Simulation summary

Formula & System & Method & Cu–N distance to coordinated ammonia [Å] & Shortest Cu–O_w bond distance [Å] & max. copper–water bond length r(Cu–O_w) [Å] \\
\hline
[Cu(NH3)3(H2O)3]3+ in water & octahedral coordination, spin singlet & B3LYP-D4/C-PCM with no outer waters & 1.912 & 1.945 & 2.357 \\